a shorted capacitor of wurtzite GaN (0001) between Ta-ended TaN(111) electrodes, 8 cation planes thick, rock-salt TaN strained to fit the film, single domain | LDA on r2SCAN+rVV10 geometries (remark: the same calculation in r2SCAN+rVV10 missed its lab check; an interface reacted; a band edge is near the Fermi level in r2SCAN+rVV10, so carriers may spill into the film; includes any change in the interface's bonding) | change in the electron barrier on polarization switching (pointing away from the electrode minus toward it) 0.48 eV
aqueous cleavage of the Hf-O bond of Hf(OH)3-OY(OH)2(H2O) (a cluster model of doped or mixed HfO2) by acid hydrolysis with H3O⁺, 3 further explicit waters, etchant at 1 mol/L, hydrolysis | LC-ωPBE-D3(BJ)/SMD//B3LYP-D4 (remark: this method missed its lab check; the metal has fewer neighbors than in many solids, so may react far more easily than its film; the metal may hold too few waters; ωB97M-V's barriers on metals are below measured ones; forms with a further bridge, which can be much lower, were left out) | Gibbs energy barrier at 25 °C (largest rise from the reactants or any minimum reached first) 38.6 kJ/mol | log10 of the Eyring rate per bond in s⁻¹ (25 °C, 1 mol/L of etchant) 6.0
the reaction Pt(CH3)(cod)* → Pt(cod)* + CH3* on Si-terminated PtSi(011) (axes b < a < c), cod: 1,5-cyclooctadiene | rev-vdW-DF2 (remark: this method puts whole depositions too far uphill) | reaction energy (each species adsorbed separately) -1.39 eV
gaseous C2F4, name: tetrafluoroethylene | CCSD(T)//ωB97X-D3(BJ) (remark: the ion is at best metastable) | adiabatic electron affinity -0.09 eV
an O vacancy holding one H in amorphous In-Ga oxide (In:Ga = 1:1), charge -1, with H bonded to In at 1.82 Å, In at 2.44 Å, and 2.49 Å from the nearest O | r2SCAN (remark: a learned potential made the glass; this method's wavenumbers just missed their lab check) | highest harmonic wavenumber of H 1501 cm-1 | Bader charge of H -0.48 e
Sb_1 on clean GaN(101̄0), unreacted with the surface | HSE06+D3(BJ)//r2SCAN+rVV10 (remark: the same calculation in r2SCAN+rVV10 missed its lab check) | binding energy against the free atom (positive if bound) 2.51 eV
the gas-phase dissociative ionization e⁻ + BCl(NH2)2 → B(NH2)2 + Cl⁺ + 2 e⁻ | r2SCAN-D4//ωB97X-D3(BJ) (remark: not checked against measurements) | thermochemical threshold energy at 0 K 18.19 eV
polar Pca2₁ phase of Hf₀.₅Zr₀.₅O₂ with 6.25 cat.% Sc and compensating vacancies on 1.56% of O sites, (111) film at +3% biaxial strain, one quasi-random Hf15Zr15Sc2O63 cell | r2SCAN+rVV10 | density 7.714 g/cm³ | effective polar phonon frequency 259 cm-1
ferroelectric orthorhombic (Pca2_1) HfO₂(001) sandwiched between RhAl(110) electrodes under short-circuit conditions, 8 cation planes thick, CsCl-type RhAl strained to fit the film, abrupt single-domain model, polarization counted from cubic fluorite | PBEsol on r2SCAN+rVV10 geometries (remark: not checked against measurements) | out-of-plane electric field in the film (negative if it opposes the polarization) 2.0 MV/cm
TaF₅* + AlH₃* → AlH₃F* + TaF₄* step on the (110) surface of Al₃Ta with Al termination | RPBE//rev-vdW-DF2 (remark: this method puts whole depositions too far uphill) | reaction energy (each species adsorbed separately) -0.23 eV
amorphous InGaZnO4, O atom (neighbours Ga at 1.81 Å (which has 4 O), In at 2.06 Å (4 O), In at 2.15 Å (6 O); 3.75 Å from the defect) at interstitial H (charge -1; as H on metal; nearest metals In at 1.9 Å, In at 2.2 Å, Ga at 2.6 Å, Ga at 2.6 Å and Zn at 2.8 Å) | r2SCAN (remark: such values missed their lab check; a learned potential made the glass; usually not the lowest form at this charge) | quadrupole coupling C_Q of ¹⁷O 4.25 MHz | field-gradient asymmetry η 0.38
gaseous Nb(NtBu)F3, name: (tert-butylimido)trifluoroniobium | binary-encounter-Bethe (BEB) theory on Hartree-Fock orbitals with an ωB97M-V threshold (remark: not checked against measurements; Hartree-Fock's electronic state may differ from DFT's) | total electron-impact ionization cross section at 100 eV 17.9 Å² | total electron-impact ionization cross section at 200 eV 15.2 Å² | total electron-impact ionization cross section at 500 eV 9.40 Å² | total electron-impact ionization cross section at 1000 eV 5.83 Å²
an adlayer of NO on Ru(10-11), 0.93 nm² cell | r2SCAN+rVV10//rev-vdW-DF2 | mean adsorption energy per adsorbate (negative if bound) (11.9 per nm²) -2.77 eV | mean adsorption energy per adsorbate (negative if bound) (13.0 per nm²) -2.69 eV | mean adsorption energy per adsorbate (negative if bound) (15.1 per nm²) -2.51 eV
gas-phase reaction Al2(CH3)4Cl2 → 2 Al(CH3)2Cl | ωB97M-V//PBE0-D3(BJ) (remark: not checked against measurements) | dissociation enthalpy at 298 K 129.0 kJ/mol
diamond cubic silicon, substitutional Ta atom, net spin 1 μB at charge 0 and 2 μB at charge -1 | HSE06 (remark: such barriers missed their lab check, and real ones can be far lower) | classical capture barrier from the configuration-coordinate curves (electron capture at charge 0) 0.79 eV | Marcus capture barrier (electron capture at charge 0) 0.76 eV
amorphous Ga-Zn oxide (Ga:Zn = 1:5), O atom (neighbours Ga at 1.91 Å (which has 4 O), Zn at 1.92 Å (4 O), Zn at 1.97 Å (3 O), Zn at 2.06 Å (3 O); 2.77 Å from the defect) at an O vacancy (charge 0; the missing O was bonded to 4 Zn; nearest metals Zn at 1.6 Å, Zn at 1.7 Å, Zn at 1.7 Å, Zn at 1.9 Å and Zn at 3.7 Å) | LAK on r2SCAN geometries (remark: such values missed their lab check; a learned potential made the glass) | quadrupole coupling C_Q of ¹⁷O -3.42 MHz | field-gradient asymmetry η 0.50
hydrolytic scission of the Si–Si bond of the silicon model cluster Si(SiH₃)(OH)₂-SiH₃ in water with F⁻ assistance, 3 further explicit waters, etchant at 1 mol/L, associative path | ωB97M-V/C-PCM//B3LYP-D4 (remark: this method missed its lab check) | Gibbs energy barrier at 25 °C (largest rise from the reactants or any minimum reached first) 65.9 kJ/mol | log10 of the Eyring rate per bond in s⁻¹ (25 °C, 1 mol/L of etchant) 1.2
gaseous CoBr3⁻, quartet, anion of: cobalt tribromide | ωB97X-D3(BJ) | Co-Br distance (center to ligand) 2.357 Å | Br-Co-Br angle 120 degrees
molybdenum disilicide (I4/mmm, #139), neutral vacancy on the Mo sublattice, rich limits set by the pure elements or spontaneous vacancies, ignoring other compounds | optB86b-vdW on r2SCAN geometries (remark: not checked against measurements; may not be converged with the cell's size) | formation energy (Mo-rich) 3.64 eV | formation energy (Si-rich) 2.27 eV
BHCl on the (0001) surface of cobalt | r2SCAN+rVV10//rev-vdW-DF2 (remark: the same calculation in rev-vdW-DF2 missed its lab check) | formation energy (against BH3(g), HCl(g) and H2(g)) -2.40 eV
dissociation of adsorbed SiHN(C(CH₃)(NCH(CH₃)₂))(CH(CH₃)₂) into adsorbed iPr-amd and adsorbed SiH on Ni/Si-terminated NiSi(111), iPr-amd: N,N'-diisopropylacetamidinate | rev-vdW-DF2 (remark: the saddle has no imaginary mode on a rigid slab) | N-Si distance in the transition state (breaking bond) 1.96 Å | net Bader charge on the adsorbate in the transition state -0.36 e | zero-point correction to the forward barrier -0.02 eV
single Pt atom on Se-deficient freestanding monolayer 1H-WSe₂, two neighbouring Se atoms removed from the top surface | rev-vdW-DF2 on r2SCAN+rVV10 geometries (remark: not checked against measurements; the path crosses beside the opening) | barrier to pass through the sheet from where it lands (from above) 4.32 eV | barrier to pass through the sheet from where it lands (from below) 1.15 eV
V-substituted 2H-WSe₂ (P63/mmc, 2% of W replaced, N_V = 3.2×10²⁰ cm⁻³), bulk layered crystal, periodic array of neutral dopants, at the undoped r2SCAN+rVV10 lattice, no spin-orbit coupling | r2SCAN on r2SCAN+rVV10 geometries (remark: not checked against measurements) | number of free holes per dopant 1
tetragonal (P42/nmc) HfO2 with La on 6.25% of the cation sites and F on 3.12% of the anion sites, stress-free, one quasi-random Hf30La2O62F2 cell | r2SCAN+rVV10 (remark: this method missed its lab check) | energy relative to the polar Pca21 phase 60.5 meV per formula unit